Compound & Space group & Method & Remark & Top optical phonon [cm-1] \\
\hline
Fe1 Ir1 Rh1 Sc1 & F$\bar{4}$3m & PBEsol & without LO-TO splitting & 272 \\
Nb8 Pt1 & I4/mmm & PBEsol & without LO-TO splitting & 239 \\